Simulation summary

## Ba₂HgIn (No. 225)
HSE06 hybrid DFT results
lowest optical-branch frequency at the BZ center (negative for an imaginary mode): 40.53 cm^-1